When Tc on Zr's site in monoclinic ZrO2 (space group P21/c) (net spin 1 μB at charge -4 and 0 μB at charge -5) is calculated with hybrid DFT (HSE06) (remark: one charge is never the lowest (negative U); such values missed their lab check), the relaxation energy in charge state -4, from the equilibrium geometry of charge state -5 is 0.82 eV, the mean number of phonons emitted (Huang–Rhys factor) on relaxing in charge state -4 from the charge -5 geometry is 20, the effective vibrational quantum ħΩ at charge -4 along the generalized coordinate Q between charge states -4 and -5 is 33 meV, the relaxation energy in charge state -5, from the equilibrium geometry of charge state -4 is 0.76 eV, the mean number of phonons emitted (Huang–Rhys factor) on relaxing in charge state -5 from the charge -4 geometry is 18 and the effective vibrational quantum ħΩ at charge -5 along the generalized coordinate Q between charge states -4 and -5 is 33 meV.
We ran HISS on Li on Ga's site next to a vacancy of O in β-Ga2O3 (space group C2/m) (on the Ga site with 4 O neighbours at a mean 1.84 Å and the O site with 3 Ga neighbours at a mean 1.91 Å, net spin 1 μB at charge +1 and 0 μB at charge 0) (remark: such values missed their lab check) and found that its relaxation energy in charge state +1, from the equilibrium geometry of charge state 0 is 1.38 eV, its mean number of phonons emitted (Huang–Rhys factor) on relaxing in charge state +1 from the charge 0 geometry is 34, its effective vibrational quantum ħΩ at charge +1 along the generalized coordinate Q between charge states +1 and 0 is 36 meV, its relaxation energy in charge state 0, from the equilibrium geometry of charge state +1 is 1.52 eV, its mean number of phonons emitted (Huang–Rhys factor) on relaxing in charge state 0 from the charge +1 geometry is 33 and its effective vibrational quantum ħΩ at charge 0 along the generalized coordinate Q between charge states +1 and 0 is 41 meV.
When the silicon-fluorine pair (Si_C–F_i) in 4H-silicon carbide (on the quasi-cubic site of C, net spin 1 μB at charge +2 and 0 μB at charge +1, in a metastable form at charge +1) is calculated with hybrid DFT (HSE06) (remark: one charge is never the lowest (negative U); such values missed their lab check), the relaxation energy in charge state +2, from the equilibrium geometry of charge state +1 is 0.54 eV, the mean number of phonons emitted (Huang–Rhys factor) on relaxing in charge state +2 from the charge +1 geometry is 14, the effective vibrational quantum ħΩ at charge +2 along the generalized coordinate Q between charge states +2 and +1 is 35 meV, the relaxation energy in charge state +1, from the equilibrium geometry of charge state +2 is 0.80 eV, the mean number of phonons emitted (Huang–Rhys factor) on relaxing in charge state +1 from the charge +2 geometry is 16 and the effective vibrational quantum ħΩ at charge +1 along the generalized coordinate Q between charge states +2 and +1 is 45 meV.
We ran hybrid DFT (HSE06) on the silver-vacancy pair (Ag_Zn–V_O) in wurtzite zinc oxide (net spin 1 μB at charge +2 and 0 μB at charge +1) (remark: such values missed their lab check) and found that its relaxation energy in charge state +1, from the equilibrium geometry of charge state +2 is 0.98 eV.
We ran HISS on the indium-vacancy pair (In_Ga–V_Ga) in wurtzite gallium nitride (space group P63mc, #186) (net spin 3 μB at charge 0 and 2 μB at charge -1) (remark: the spin is unsure; such values missed their lab check) and found that its relaxation energy in charge state 0, from the equilibrium geometry of charge state -1 is 0.70 eV, its mean number of phonons emitted (Huang–Rhys factor) on relaxing in charge state 0 from the charge -1 geometry is 18, its effective vibrational quantum ħΩ at charge 0 along the generalized coordinate Q between charge states 0 and -1 is 35 meV, its relaxation energy in charge state -1, from the equilibrium geometry of charge state 0 is 0.73 eV, its mean number of phonons emitted (Huang–Rhys factor) on relaxing in charge state -1 from the charge 0 geometry is 18 and its effective vibrational quantum ħΩ at charge -1 along the generalized coordinate Q between charge states 0 and -1 is 37 meV.
When the aluminum-indium pair (Al_Ge–In_Ge) in α-germanium (net spin 1 μB at charge -1 and 0 μB at charge -2) is calculated with DFT (r2SCAN) (remark: the pair isn't bound at some charges; such values missed their lab check), the relaxation energy in charge state -1, from the equilibrium geometry of charge state -2 is 0.06 eV, the mean number of phonons emitted (Huang–Rhys factor) on relaxing in charge state -1 from the charge -2 geometry is 4.3, the effective vibrational quantum ħΩ at charge -1 along the generalized coordinate Q between charge states -1 and -2 is 14 meV, the relaxation energy in charge state -2, from the equilibrium geometry of charge state -1 is 0.12 eV, the mean number of phonons emitted (Huang–Rhys factor) on relaxing in charge state -2 from the charge -1 geometry is 7.7 and the effective vibrational quantum ħΩ at charge -2 along the generalized coordinate Q between charge states -1 and -2 is 16 meV.
When Os on In's site in bixbyite In2O3 (space group Ia-3) (on the In site with 6 O neighbours at a mean 2.18 Å, net spin 2 μB at charge +3 and 3 μB at charge +2, in a metastable form at charge +3) is calculated with hybrid DFT (HSE06) (remark: such values missed their lab check), the relaxation energy in charge state +3, from the equilibrium geometry of charge state +2 is 0.77 eV, the mean number of phonons emitted (Huang–Rhys factor) on relaxing in charge state +3 from the charge +2 geometry is 17, the effective vibrational quantum ħΩ at charge +3 along the generalized coordinate Q between charge states +3 and +2 is 38 meV, the relaxation energy in charge state +2, from the equilibrium geometry of charge state +3 is 0.89 eV, the mean number of phonons emitted (Huang–Rhys factor) on relaxing in charge state +2 from the charge +3 geometry is 20 and the effective vibrational quantum ħΩ at charge +2 along the generalized coordinate Q between charge states +3 and +2 is 39 meV.
When the sulfur-tin pair (S_O–Sn_Si) in low quartz (silica) (net spin 1 μB at charge +1 and 0 μB at charge 0) is calculated with DD-r²SCAN (remark: such values missed their lab check), the relaxation energy in charge state +1, from the equilibrium geometry of charge state 0 is 1.16 eV, the mean number of phonons emitted (Huang–Rhys factor) on relaxing in charge state +1 from the charge 0 geometry is 53, the effective vibrational quantum ħΩ at charge +1 along the generalized coordinate Q between charge states +1 and 0 is 16 meV, the relaxation energy in charge state 0, from the equilibrium geometry of charge state +1 is 1.33 eV, the mean number of phonons emitted (Huang–Rhys factor) on relaxing in charge state 0 from the charge +1 geometry is 51 and the effective vibrational quantum ħΩ at charge 0 along the generalized coordinate Q between charge states +1 and 0 is 20 meV.
When W on Hf's site in HfO2 (space group Pca21) (net spin 3 μB at charge -1 and 2 μB at charge -2) is calculated with DD-r²SCAN (remark: one charge is never the lowest (negative U); such values missed their lab check), the relaxation energy in charge state -1, from the equilibrium geometry of charge state -2 is 1.50 eV, the mean number of phonons emitted (Huang–Rhys factor) on relaxing in charge state -1 from the charge -2 geometry is 58, the effective vibrational quantum ħΩ at charge -1 along the generalized coordinate Q between charge states -1 and -2 is 22 meV, the effective vibrational quantum ħΩ at charge -2 along the generalized coordinate Q between charge states -1 and -2 is 23 meV and the emission linewidth at 0 K for hole capture by the -2 charge state is 0.51 eV.
When the gallium-vacancy pair (Ga_Al–V_Al) in wurtzite aluminum nitride (space group P63mc, #186) (net spin 1 μB at charge -2 and 0 μB at charge -3, in a metastable form at charge -2) is calculated with DD-r²SCAN (remark: such values missed their lab check), the relaxation energy in charge state -2, from the equilibrium geometry of charge state -3 is 0.80 eV, the mean number of phonons emitted (Huang–Rhys factor) on relaxing in charge state -2 from the charge -3 geometry is 15, the effective vibrational quantum ħΩ at charge -2 along the generalized coordinate Q between charge states -2 and -3 is 44 meV, the relaxation energy in charge state -3, from the equilibrium geometry of charge state -2 is 0.86 eV, the mean number of phonons emitted (Huang–Rhys factor) on relaxing in charge state -3 from the charge -2 geometry is 16 and the effective vibrational quantum ħΩ at charge -3 along the generalized coordinate Q between charge states -2 and -3 is 46 meV.
We ran HISS on the yttrium-hydrogen pair (Y_Zr–H_i) in ordered Hf0.5Zr0.5O2 (space group Pc, #7) (net spin 0 μB at charge 0 and 1 μB at charge -1) (remark: one charge is never the lowest (negative U); from an extrapolated curve; such values missed their lab check) and found that its relaxation energy in charge state -1, from the equilibrium geometry of charge state 0 is 1.00 eV and its mean number of phonons emitted (Huang–Rhys factor) on relaxing in charge state -1 from the charge 0 geometry is 18.
We ran HISS on osmium incorporated on the gallium sublattice in zinc-blende gallium phosphide (space group F-43m, #216) (net spin 2 μB at charge -1 and 3 μB at charge -2) (remark: the spin is unsure; such values missed their lab check) and found that its relaxation energy in charge state -1, from the equilibrium geometry of charge state -2 is 0.17 eV, its mean number of phonons emitted (Huang–Rhys factor) on relaxing in charge state -1 from the charge -2 geometry is 8.4, its effective vibrational quantum ħΩ at charge -1 along the generalized coordinate Q between charge states -1 and -2 is 19 meV, its relaxation energy in charge state -2, from the equilibrium geometry of charge state -1 is 0.16 eV, its mean number of phonons emitted (Huang–Rhys factor) on relaxing in charge state -2 from the charge -1 geometry is 8.0 and its effective vibrational quantum ħΩ at charge -2 along the generalized coordinate Q between charge states -1 and -2 is 18 meV.
We ran HISS on the vacancy-hydrogen pair (V_As–H_i) in cubic gallium arsenide (net spin 1 μB at charge +1 and 0 μB at charge 0) (remark: one charge is never the lowest (negative U); such values missed their lab check) and found that its relaxation energy in charge state 0, from the equilibrium geometry of charge state +1 is 0.77 eV.
When O on N's site next to interstitial H in β-Si3N4 (space group P63/m) (on the N site with 3 Si neighbours at a mean 1.73 Å, net spin 0 μB at charge +2 and 1 μB at charge +1) is calculated with HISS (remark: one charge is never the lowest (negative U); the pair isn't bound at some charges; such values missed their lab check), the relaxation energy in charge state +2, from the equilibrium geometry of charge state +1 is 2.19 eV, the mean number of phonons emitted (Huang–Rhys factor) on relaxing in charge state +2 from the charge +1 geometry is 37, the effective vibrational quantum ħΩ at charge +2 along the generalized coordinate Q between charge states +2 and +1 is 56 meV, the effective vibrational quantum ħΩ at charge +1 along the generalized coordinate Q between charge states +2 and +1 is 43 meV and the emission linewidth at 0 K for hole capture by the +1 charge state is 0.64 eV.
When the hydrogen-oxygen pair (H_i–O_i) in zinc-blende Si0.5Ge0.5 (an ordered alloy, net spin 0 μB at charge +1 and 1 μB at charge 0, in a metastable form at charge 0) is calculated with DFT (r2SCAN) (remark: one charge is never the lowest (negative U); one charge would lose its carrier to a band; depends on the cell's size; such values missed their lab check), the relaxation energy in charge state +1, from the equilibrium geometry of charge state 0 is 0.02 eV, the mean number of phonons emitted (Huang–Rhys factor) on relaxing in charge state +1 from the charge 0 geometry is 0.87, the effective vibrational quantum ħΩ at charge +1 along the generalized coordinate Q between charge states +1 and 0 is 19 meV, the relaxation energy in charge state 0, from the equilibrium geometry of charge state +1 is 0.01 eV, the mean number of phonons emitted (Huang–Rhys factor) on relaxing in charge state 0 from the charge +1 geometry is 0.77 and the effective vibrational quantum ħΩ at charge 0 along the generalized coordinate Q between charge states +1 and 0 is 16 meV.
When rhodium incorporated on the germanium sublattice in rutile germanium dioxide (net spin 2 μB at charge +1 and 1 μB at charge 0) is calculated with HISS (remark: such values missed their lab check), the relaxation energy in charge state +1, from the equilibrium geometry of charge state 0 is 0.75 eV, the mean number of phonons emitted (Huang–Rhys factor) on relaxing in charge state +1 from the charge 0 geometry is 10, the effective vibrational quantum ħΩ at charge +1 along the generalized coordinate Q between charge states +1 and 0 is 66 meV, the relaxation energy in charge state 0, from the equilibrium geometry of charge state +1 is 0.77 eV, the mean number of phonons emitted (Huang–Rhys factor) on relaxing in charge state 0 from the charge +1 geometry is 10 and the effective vibrational quantum ħΩ at charge 0 along the generalized coordinate Q between charge states +1 and 0 is 68 meV.